DFT results

r²SCAN+rVV10 run on C7H5ClO3 (P2_1/c) finished: average net Bader charge per C atom = 0.33 e, average net Bader charge per H atom = 0.32 e, average net Bader charge per O atom = -1.23 e, average net Bader charge per Cl atom = -0.23 e
r2SCAN run on Pd2Be (I4/mmm) finished: elastic tensor component C11 = 333 GPa, elastic tensor component C12 = 98.0 GPa, elastic tensor component C13 = 127 GPa, elastic tensor component C33 = 274 GPa, elastic tensor component C44 = 67.6 GPa, elastic tensor component C66 = 40.2 GPa
r²SCAN+rVV10 run on C32H26CuN8O10 (P-1) finished: average net Bader charge per Cu atom = 1.20 e, average net Bader charge per C atom = 0.50 e, average net Bader charge per O atom = -1.23 e, average net Bader charge per N atom = -1.33 e, average net Bader charge per H atom = 0.22 e
r²SCAN+rVV10 run on PmSI (R-3m) finished: Pm–S nearest-neighbor distance = 2.76 angstrom, Pm–I nearest-neighbor distance = 3.32 angstrom
r2SCAN run on EuAg2SnS4 (I222) finished: magnetic moment = 0.00 Bohr magnetons per atom
r²SCAN+rVV10 run on Tl3Ce3ScS8 (R-3m) finished: principal EFG component Vzz at the Tl site = -7.95 ×10²¹ V/m², (Vxx − Vyy)/Vzz at the Tl site = 0.05, principal EFG component Vzz at the Sc site = 0.48 ×10²¹ V/m², (Vxx − Vyy)/Vzz at the Sc site = 0.00, magnitude of the Sc quadrupole coupling constant = 2.55 MHz, Sc NQR frequency ν_NQR (highest line) = 0.547 MHz
r2SCAN run on AuGeTe (Pca2_1) finished: principal EFG component Vzz at the Ge site = 4.04 ×10²¹ V/m², (Vxx − Vyy)/Vzz at the Ge site = 0.30, magnitude of the Ge quadrupole coupling constant = 19.1 MHz, Ge NQR frequency ν_NQR (highest line) = 3.16 MHz, principal EFG component Vzz at the Te site = -6.60 ×10²¹ V/m², (Vxx − Vyy)/Vzz at the Te site = 0.64
r²SCAN+U run on Ba2CoPdO6 (C2/m) finished: site-resolved magnetic moment (Pd) = 0.19 μ_B
r2SCAN run on Ge7Si9 (P1) finished: mh* (14° from a) = 0.22 m_0, hole effective mass at 14° from the c* axis = 0.30 m_0, hole mass 3° off the (010) normal = 0.38 m_0
r²SCAN+rVV10 run on CaSn2N2 (R-3m) finished: energy separation ΔE to the next valence band = 1.04 eV
r2SCAN run on La4Ag (I4/mmm) (remark: metallic, and in good metals electrons carry most of the heat) finished: B/G ratio = 1.65, longitudinal sound velocity = 3.07 km/s, speed of sound (transverse waves) = 1.78 km/s, average acoustic velocity = 1.97 km/s, Debye temperature (ΘD) = 180 K, minimum lattice thermal conductivity κ_min = 0.35 W m-1 K-1
r2SCAN run on FeIr4 (I4/m) finished: d ln M/d ln V = 0.80, bulk modulus of elasticity = 318 GPa